First-principles data

When Ni migration by the vacancy mechanism in Nb2N [P-31m] (on Nb's site, paired with a vacancy of Nb) is calculated with r2SCAN meta-GGA (remark: not checked against measurements), the solute-vacancy binding energy (positive if they attract) is 0.41 eV. When SiHOC(CH3)(CHC(CH3)(O))/Ni(111) is calculated with RPBE//rev-vdW-DF2 (remark: the same calculation in rev-vdW-DF2 missed its lab check), the formation energy (against CH4(g), H2O(g), SiH4(g) and H2(g)) is 5.79 eV. When Y-doped layered hexagonal AlN (50% of cation sites, layers held flat) (0 GPa, Al24Y24N48 quasirandom supercell, single configuration) is calculated with HSE06 on r2SCAN+rVV10 geometries (remark: not checked against measurements), the energy relative to the wurtzite phase is 140.9 meV per formula unit. We ran PBE0-D3(BJ) on the gas-phase reaction Ir(dmap)3 + H2O → Ir(OH)(dmap)2 + Hdmap (dmap: 1-dimethylamino-2-propoxo) (remark: not checked against measurements) and found that its reaction enthalpy at 298 K is 48.2 kJ/mol and its reaction entropy at 298 K and 1 bar is 90 J/(mol K). When *ZnCl2 → *ZnCl + *Cl over Cu(111) is calculated with harmonic transition-state theory on RPBE//rev-vdW-DF2 (remark: the saddle is mainly another motion than the bond's breaking), the log10 of the forward rate constant in s⁻¹ (200 °C) is 13.0, the log10 of the forward rate constant in s⁻¹ (300 °C) is 13.1, the log10 of the forward rate constant in s⁻¹ (400 °C) is 13.1, the log10 of the backward rate constant in s⁻¹ (300 °C, per site at unit coverages) is 8.8 and the log10 of the reaction probability per collision from the gas (300 °C) is -0.5. We ran CCSD(T)//ωB97X-D3(BJ) on the gas-phase DI process e⁻ + C2HCl3 → 2e⁻ + CCl2⁺ + CHCl (parent molecule: trichloroethylene) (remark: a ground state's spin is unsure; spin-contaminated) and found that its thermochemical threshold energy at 0 K is 14.98 eV. When the aqueous cleavage of the Si-N bond of Si(OH)3-NHSiH3 (a cluster model of silicon nitride) by HCl (3 further explicit waters, etchant at 1 mol/L, its parts already together, associative path) is calculated with ωB97M-V/C-PCM//B3LYP-D4 (remark: this method missed its lab check; ωB97M-V's Si-N barriers are far below those from measured etch rates), the Gibbs energy barrier at 25 °C (largest rise from the reactants or any minimum reached first) is 48.0 kJ/mol and the log10 of the Eyring rate per bond in s⁻¹ (25 °C, 1 mol/L of preassociated etchant) is 4.4. When the reaction SnH3* → SnH* + H2(g) (elimination from an adsorbed fragment; the group's H leaves with one of its own H atoms) at the two atoms of one dimer (Si-SnH3 and Si-H) on otherwise H-covered Si(001) with a (2×1) reconstruction (cell cross-section 2.36 nm² parallel to the surface) is calculated with transition-state theory on ωB97M-V//r2SCAN+rVV10 with a CCSD(T) cluster correction (remark: not checked against measurements; a higher saddle may lie on the way; a lower path may exist; the surface rearranged as it relaxed), the log10 of the rate constant of crossing the barrier in s⁻¹ (400 °C) is 2.1, the log10 of the rate constant of crossing the barrier in s⁻¹ (600 °C) is 4.6, the log10 of the rate constant of crossing the barrier in s⁻¹ (800 °C) is 6.1 and the log10 of the rate constant of crossing the barrier in s⁻¹ (1000 °C) is 7.2. We ran r2SCAN+rVV10 on single Fe adatom on a free-standing pristine 1H-MoSe2 monolayer (in its adsorbed configuration) and found that its Bader charge of Fe is 0.57 e, its Hirshfeld moment of Fe is 2.49 μB, its net spin moment is 2 μB, its shortest Fe-Se distance is 2.26 Å and its shortest Fe-Mo distance is 2.59 Å. When gaseous SiMe3(acac)⁺ (doublet, in loosely held pieces, cation of: (acetylacetonato)trimethylsilane) is calculated with ωB97X-D3(BJ), the Hirshfeld charge on the Si atom is 0.55 e and the Hirshfeld spin population on the Si atom is 0.02. We ran r2SCAN ΔSCF on a Ga atom (with a share of the trapped electrons; neighbours O at 1.87, 1.88 and 1.90 Å; nearest metal Ga at 2.57 Å; 1.66 Å from the defect) at an O vacancy (charge 0; the missing O was bonded to 3 Ga; nearest metals Ga at 1.4 Å, Ga at 1.7 Å, Ga at 1.9 Å, Zn at 3.5 Å and Zn at 3.5 Å) in amorphous In-Ga-Zn oxide (In:Ga:Zn = 1:3:2) (remark: not checked against measurements; a learned potential made the glass) and found that its core-level Ga 2p binding-energy shift (relative to its element's mean in the defect-free film) is -0.65 eV. We ran LAK on r2SCAN geometries on an O atom (bonded to 2 In, 1 Ga and 1 Zn; 3.91 Å from the defect) at interstitial H (charge +1; as a hydroxyl; nearest metals In at 2.5 Å, In at 2.7 Å, Ga at 2.7 Å, In at 2.8 Å and In at 2.9 Å) in a-In–Ga–Zn–O with cation ratio In:Ga:Zn = 10:1:1 (remark: such values missed their lab check; a learned potential made the glass; includes a lasting rearrangement of the glass) and found that its quadrupole coupling C_Q of ¹⁷O is 2.05 MHz. When an isolated pair of neutral Mn and Re atoms (lowest electronic state found, positive if the Re end is positive) is calculated with scalar-relativistic r2SCAN, the dipole moment (1.3 Å apart) is -0.18 D, the dipole moment (1.4 Å apart) is -0.34 D, the dipole moment (1.5 Å apart) is -0.43 D, the dipole moment (1.6 Å apart) is -0.42 D, the dipole moment (1.8 Å apart) is -0.43 D and the dipole moment (2 Å apart) is -0.76 D. When SnO2 (P42/mnm) with H on 1.56% of the O sites (8.6×10²⁰ cm⁻³) (periodic array of neutral dopants, at the undoped r2SCAN lattice, no spin-orbit coupling) is calculated with LAK on r2SCAN geometries (remark: not checked against measurements), the Fermi level above the conduction band edge (undoped host with as many electrons in rigid bands) is 1.074 eV and the density of states at the Fermi level (undoped host with as many electrons in rigid bands) is 1.5e+21 per eV per cm³. When the reaction Ru(CH3NC(CH3)NCH2)(Me-amd)(CO)2* → Ru(Me-amd)(CO)2* + CH3NC(CH3)NCH2* on Ru(10-11) (Me-amd: N,N'-dimethylacetamidinate) is calculated with optB88-vdW//rev-vdW-DF2 (remark: this method puts whole depositions too far uphill), the reaction energy (each species adsorbed separately) is -0.95 eV. We ran PBE0-D3(BJ) on r2SCAN+rVV10 geometries on the reaction B-C + HF → B-F + H-C of one molecule with one B-C bond in non-crystalline SiBCN with 8 atom % H (represented by Si28B24N54C8H10) (for one 1.55 Å bond between the attacked B (bound to 2 N, 1 C) and the leaving C (bound to 3 B, 1 Si, at 93°, 99° and 105° to the bond), selected for a low-energy transition state) (remark: the glass is a bond-switching model; this glass's gap and easiest reactions may be those of defects) and found that its calculated gap of the cell at Γ (before the molecule comes) is 4.09 eV, its calculated gap of the cell at Γ (with the molecule beside it, before it reacts) is 4.11 eV, its calculated gap of the cell at Γ (at the transition state) is 4.14 eV and its calculated gap of the cell at Γ (in the product) is 3.95 eV.